- MgScRhPd (110) surface (F4̄3m), thickness t = 11.2 Å: HISS density of states within about 0.2 eV of the Fermi energy 0.322 states/eV per atom
- VSe₂ (P6̄m2), ultrathin sheet, 4 ML: rVV10 magnetization M 0.32 Bohr magnetons per atom
- Sc₅GeSe₅ (C2/m): r2SCAN meta-GGA bulk elastic modulus 73 GPa
- La₃GeS₂ (112̄0) surface (P3̄m1), thickness t = 10.6 Å: DFT-LDA density of states within about 0.2 eV of the Fermi energy 0.432 states/eV per atom
- Rb2H2Te (C2/c), (010) surface, 8.9 Å film: HSE06 hybrid DFT calculated band gap Eg 2.83 eV
- Ta₈Pt (I4/mmm), neutral antisite platinum on the tantalum sublattice (Pt_Ta) (8-fold site), supercell of 27 atoms, under tantalum-rich conditions: r²SCAN+SOC (remark: doubtful: it includes the strain energy of another functional's geometry) E_f 1.30 eV
- SrP₂ (001) surface (P2₁/c), thickness t = 5.9 Å: HSE06 hybrid DFT electron affinity χ 3.02 eV
- ScAlGe (I4/mmm): PET-OMat-S (machine-learned potential) bulk elastic modulus 84 GPa
- NbNi₂Sn, (110) slab, ≈11 Å thick, Sn → Ge substitution at the outermost Sn sites: HSE06 hybrid DFT density of states within about 0.2 eV of the Fermi energy 0.398 states/eV per atom
- Ag₅In₃ (P3m1), neutral vacancy on the silver sublattice (V_Ag) (site 2 of 5), supercell of 32 atoms, under silver-rich conditions: WC (remark: doubtful: it includes the strain energy of another functional's geometry) E_f 0.90 eV
- Ga₂Sn₂Bi (100) surface (P4/mbm), thickness t = 8.6 Å: DFT-LDA work function 4.50 eV
- Hf3Ti4C2N5 (R3m), Zr substituting for Hf (site 2 of 3), 16.7% Zr: DFT (PBEsol) density of states within about 0.4 eV of the Fermi energy 0.328 states/eV per atom
- Nb₂Ni₂GeSi (Pmc2₁): PET-OMat-S (machine-learned potential) formation energy from the elements -0.61 eV/atom
- Nb₃MoN₄ (P6̄m2): DFT (PBEsol) density of states within about 0.4 eV of the Fermi energy 0.324 states/eV per atom
- CuAgHgSiS₄ (I4̄): HLE17 electron effective mass m* 0.24 m_e
- CsCl-type IrAl, gallium-on-iridium substitution (Ga_Ir), 1/16 substitution: optB88-vdW density of states within about 0.4 eV of the Fermi energy 0.325 states/eV per atom
- stannite Cu₂CdGeSe₄ (I4̄2m), chromium-on-cadmium substitution (Cr_Cd), 1/4 substitution: PBEsol+DMFT largest lasting magnetic moment of any d shell in the paramagnetic regime 4.583 Bohr magnetons, maximum equal-time d-shell moment 4.633 Bohr magnetons
- Ir₄Ni (101̄1) surface (R3̄m), thickness t = 4.6 Å: r²SCAN+rVV10 calculated band gap Eg 0.00 eV
- LiMnPO₄ (Cmcm), aluminum-on-manganese substitution (Al_Mn), 1/4 substitution: DD-RSH-CAM (remark: not the ground state; doubtful: the moment doesn't fit the electron count, so bands are partly filled on this k-mesh) calculated maximum gap around the Fermi energy 5.831 eV, calculated E_gap (HOMO-LUMO) 0.000 eV, net magnetic moment of the simulation cell (spin only) 14.5 Bohr magnetons, largest atomic spin magnetic moment 4.458 Bohr magnetons
- CrMn₂Ga (P4/mmm): r2SCAN meta-GGA (remark: doubtful) density of states within about 0.2 eV of the Fermi energy 0.536 states/eV per atom, average Fermi velocity 3.777 10⁵ m/s, electron spin polarization in an energy window around EF -19.83 %, largest atomic spin magnetic moment 3.810 Bohr magnetons
- NbSe₂I₂ (C2/m), ultrathin sheet, 2 ML: rev-vdW-DF2 cleavage energy Ecl 0.23 J/m^2
- KTaO₃ (Cmmm), neutral hydrogen in an interstitial position (Hᵢ), supercell of 30 atoms: WC calculated maximum gap around the Fermi energy 2.302 eV, calculated E_gap (HOMO-LUMO) 0.000 eV; vs measured: undoped KTaO3 (perovskite): band gap = 3.5 eV (indirect)
- CsAcS2 (R3m), neutral Ac-on-Cs antisite, 28-atom cell: r²SCAN+rVV10 (remark: doubtful: the moment doesn't fit the electron count, so bands are partly filled on this k-mesh) net magnetic moment of the simulation cell (spin only) 1.25 Bohr magnetons, largest atomic spin magnetic moment 0.264 Bohr magnetons
- TiRu₆Al₅ (I4/mmm), neutral vacancy on the aluminum sublattice (V_Al) (site 1 of 3), supercell of 24 atoms: SOGGA11 density of states within about 0.4 eV of the Fermi energy 0.873 states/eV per atom